First-principles data

[rev-vdW-DF2] adsorbed TiHI3 on the Al-terminated γ-TiAl(110) surface: net Bader charge of the adsorbate = -1.39 e, work function change upon adsorption at one adsorbate per 1.37 nm² = 0.35 eV, highest harmonic vibrational frequency of the adsorbate = 1342 cm⁻¹
[r²SCAN+rVV10] amorphous MoO3 with 4.1 OH per nm² (a model of molybdenum's native oxide), MoO2Cl2 adsorbed, 1.46 nm² cell (remark: one patch of a glass that a learned potential made): change in the cell's dipole moment on adsorption (positive if its positive end points outward) = -0.08 e Å, adsorption-energy ZPE correction = 0.03 eV, ΔS_ads^harm at 250 °C, 1 bar = -184 J/(mol K)
[ωB97M-V//ωB97X-D3(BJ)] gas-phase dissociative electron attachment e⁻ + SiH3(iPr-amd) → SiH2(iPr-amd) + H⁻, iPr-amd: N,N'-diisopropylacetamidinato (remark: not checked against measurements): 0 K thermochemical threshold energy = 2.95 eV
[r²SCAN] InGaZnO4 (amorphous), O atom (bonded to 2 Ga and 1 Zn at 1.84 to 1.91 Å), no defects, quench #7 (remark: such values missed their lab check; a learned potential made the glass): NQCC C_Q for ¹⁷O = 4.38 MHz, electric-field-gradient (EFG) asymmetry η = 0.47
[a collision-limit estimate on ωB97M-V//PBE0-D3(BJ) with Lindemann falloff] gas-phase reaction AlBr2I → AlBr2 + I (remark: not checked against measurements): log10 of the upper limit to the rate constant in s⁻¹ at 300 °C in 100 Pa of N2 = -15.9
[r²SCAN+rVV10] methylated a-SiO2 representing SiOCH, with surface densities of 2.8 nm⁻² for Si-CH3 and 1.4 nm⁻² for OH, reaction O-H* + Ru(tmm)(CO)3 → O-Ru(CO)3(tmm·H)* (Ru(tmm)(CO)3 = tricarbonyl(trimethylenemethane)ruthenium), lateral cell area: 1.45 nm² (remark: this method missed its lab check on barriers; one patch of a glass that a learned potential made; the saddle may be that of another motion; the slab may have a lower form): ETS − EIS, with the adsorbed state as initial state (IS) = 1.07 eV, transition-state energy relative to the separated reactants = 0.46 eV
[r²SCAN] single Si vacancy on HfSi2(001) (C49 structure, Hf/Si termination), non-reconstructed surface (remark: this method missed its lab check on pure metals' adatoms; this ideal face wouldn't be stable in equilibrium): migration energy along [100] = 1.04 eV, Q∥ (E_f + Em) for diffusion parallel to [100], stoichiometric crystal at 300 °C = 2.02 eV, migration barrier along [100] relative to the lowest metastable state on the path = 0.61 eV, migration barrier perpendicular to [100] = 2.24 eV, ΔEf + ΔEm for diffusive transport perpendicular to [100], stoichiometric crystal at 300 °C = 3.22 eV
[harmonic transition-state theory on RPBE//rev-vdW-DF2] the reaction CH2CHCH2* + O* → CH2CHCH* + OH* on Ir(211): log10 of the forward rate constant in s⁻¹ at 200 °C, per site at unit coverages = -4.2, log10 of the forward rate constant in s⁻¹ at 300 °C, per site at unit coverages = -1.2, log10 of the forward rate constant in s⁻¹ at 400 °C, per site at unit coverages = 0.9, log10 of the site-normalized backward rate constant in s⁻¹ at unit coverages, 300 °C = 2.1
[r²SCAN ΔSCF] zinc-blende GaAs [F-43m], interstitial Ga, charge +1, atom: Ga with 4 As at 2.41 to 2.55 Å and 1 Ga at 2.64 Å, bonded to the defect's own Ga (remark: such values missed their lab check, which had only other elements; one k-point can split like atoms by about 0.3 eV): Ga 2p core-level shift relative to the perfect crystal = 0.35 eV, Ga 2p initial-state CLS vs. defect-free bulk = 0.42 eV, final-state contribution to the Ga 2p core-level shift relative to the perfect crystal = -0.07 eV
[ωB97M(2)//PBE0-D3(BJ)] gas-phase reaction Sc(nPr)Cl2 → ScCl2 + nPr (remark: not checked against measurements): bond dissociation enthalpy at 298 K = 287.1 kJ/mol
[r²SCAN] amorphous multicomponent oxide with In, Ga and Zn cations in a mole ratio of 2:1:1, In atom (bonded to 6 O; to 5 O without the defect; 2.57 Å from the defect) at interstitial H (charge +1; as a hydroxyl; nearest metals Zn at 2.4 Å, In at 2.6 Å, Zn at 2.6 Å, Ga at 2.7 Å and In at 2.8 Å) (remark: not checked against measurements; a learned potential made the glass; includes a lasting rearrangement of the glass; without the cell's charged background, about 0.2 eV higher per unit of positive charge; with the core hole its sign may differ): initial-state In 1s core-level binding energy shift relative to the In average in the defect-free film = -0.38 eV, In 1s binding energy shift in the initial-state approximation, relative to the same atom without the defect = -0.06 eV
[RPBE//rev-vdW-DF2] H transfer from adsorbed Cp to the N/Ti-terminated TiN(100) surface to form cyclo[CCHCHCHCH]* and H* (remark: not checked against measurements): ΔE_rxn (species adsorbed separately) = 1.68 eV
[r²SCAN] Rh [Fm-3m, cubic], substitutional Li solute on the Rh site at a coherent (111) twin boundary (remark: not checked against measurements): E_seg at the site nearest the fault plane, negative for binding = -0.123 eV
[r²SCAN] Ru at the coincidence interface of Cu(001) with TiN(001), one solute atom per 0.83 nm², matched at 13:9 surface cells, rotated by 33.7°, TiN strained by 1.5% and 1.5% (remark: not checked against measurements; an idealized interface, with no sites tried inside the TiN): min E_seg vs. substitutional solute in bulk Cu (E_seg < 0: segregation favored) = -0.98 eV
[r²SCAN] fcc Cu Σ13 (510)[001] symmetric tilt GB with Ag at the boundary, areal solute density 1.02 atoms/nm² (remark: this method missed its lab check): ΔE_seg of the lowest-energy segregation site vs. the most stable bulk Cu site (negative = favourable) = -0.89 eV
[r²SCAN ΔSCF on r²SCAN+rVV10 geometries] CoSi2(111) (bare, Si-Co-Si termination), N atom (bonded to 2 Si and 2 Co of the surface) of reacted NF3 (split into N (on Co and Si) and 3 × F (on Si)), adsorption density 0.91 nm⁻² (remark: its lab check passed, but had no case like this; other products may be lower): Fermi-referenced N 1s XPS binding energy calibrated to a single measured peak = 396.78 eV